Simulation summary

silver bismuth sulfide (AgBiS2) [R-3m, rhombohedral] by r2SCAN meta-GGA -> magnetic moment per atom 0.0 μB/atom
AgVF7 [P21/m, monoclinic] by r2SCAN+U -> magnetic moment per atom 0.0 μB/atom
Se2S10 [Pnnm, orthorhombic] by r2SCAN+rVV10 -> magnetic moment per atom 0.0 μB/atom
ZrMnBe4 [F-43m] by r2SCAN meta-GGA -> magnetic moment per atom 0.2 μB/atom
PbCl4 [R-3m] by DFT (PBE) -> magnetic moment per atom 0.0 μB/atom
NaTl3V2O6F2 [P-3m1] by r2SCAN+rVV10 -> magnetic moment per atom 0.0 μB/atom
Sr2AlUO6 [P21/c, monoclinic] by r2SCAN meta-GGA (remark: the magnetic order is undecided) -> magnetic moment per atom 0.0 μB/atom
K2OsO2Cl4 [I4/mmm, tetragonal] by DFT (PBE) -> magnetic moment per atom 0.0 μB/atom
LaCI [C2/m, monoclinic] by r2SCAN+rVV10 -> magnetic moment per atom 0.0 μB/atom
Hg4O2BrF [C2, monoclinic] by r2SCAN+D4 -> magnetic moment per atom 0.0 μB/atom
RaBa3Ta2O9 [P321] by DFT (PBEsol) -> magnetic moment per atom 0.0 μB/atom
CsCl-type lanthanum monotelluride by r2SCAN+rVV10 -> magnetic moment per atom 0.4 μB/atom